First-principles data

rigid-ion Morse (force field) run on bronze-phase TiO₂, +1% uniaxial strain along [100], other dimensions held (remark: doubtful: it relaxed to a cell whose proportions differ from the given one's by over 8%) finished: strain energy per atom = 0.587 meV/atom, stress along the uniaxial loading direction (positive for tension) = 1.503 GPa
vdW-DF2 run on rock-salt NbC, +1.12% shear strain between [110] and [001] finished: strain energy per atom = 0.683 meV/atom, τ_shear = 1.695 GPa
GGA-PBEsol run on HfZrSn2S8 [C2/m], +1.2% biaxial strain in the (001) plane finished: strain energy per atom = 1.591 meV/atom, average in-plane stress (σ_xx + σ_yy)/2 (tensile > 0) = 1.016 GPa
GGA-PBEsol run on B1 RbF, +1% uniaxial strain along [110] finished: strain energy per atom = 0.222 meV/atom, stress along the uniaxial loading direction (positive for tension) = 0.291 GPa
r²SCAN run on PtNi4Al5 [P4/m], -3% biaxial strain in the (001) plane, other dimensions held (remark: doubtful) finished: strain energy per atom = 29.60 meV/atom
MACE-MPA-0 (machine-learned potential) run on MnPd5 [Amm2], +0.75% uniaxial strain along [100] finished: strain energy per atom = 0.531 meV/atom, stress along the uniaxial loading direction (positive for tension) = 1.461 GPa
r²SCAN run on intermetallic Pd₂In₃ [P3̄m1], +2.4% biaxial strain in the (0001) plane (remark: doubtful) finished: strain energy per atom = 12.56 meV/atom
GGA-PBEsol run on InGa₃PSb₃ [Amm2], +1.5% biaxial strain in the (100) plane finished: strain energy per atom = 3.981 meV/atom, average in-plane stress (σ_xx + σ_yy)/2 (tensile > 0) = 1.623 GPa